First-principles data

Calculations on the loss of one H atom from adsorbed CH<sub>3</sub>CH<sub>2</sub>I to the Mo(110) surface, leaving CH<sub>2</sub>CH<sub>2</sub>I* and H*, at a CH<sub>2</sub>CHCH<sub>2</sub> precoverage of 2.7 per nm² (periodic surface cell of 1.12 square nanometres) with rev-vdW-DF2 (remark: this method missed its lab check on clean surfaces' barriers; the barrier may be too high, as the path starts above the reactants' lowest state; the clean surface's value is doubtful; the saddle is mainly another motion than the bond's breaking; further bonds break past the saddle) yield a ΔE<sub>TS</sub> relative to the clean surface (gas-phase reference for both) of 0.62 eV.
Calculations on [Ti(C<sub>5</sub>H<sub>8</sub>NO<sub>2</sub>)(OH)<sub>3</sub>(H<sub>2</sub>O)] in water (distorted octahedral, singlet, ligand bound by 1 amine N and 1 carboxyl O; ligand, in any protonation state: L-prolinate) with ωB97M-V/SMD//B3LYP-D4 with no outer waters yield a Wiberg bond order between titanium and the coordinated carboxyl oxygen of 0.49, a Ti-N(amine) bond order (Wiberg) of 0.34, a lowest Ti–OH Wiberg bond index of 0.93, a largest Wiberg index between titanium and any coordinated OH⁻ of 0.98 and a Wiberg bond index (WBI) of the Ti–water bond of 0.21.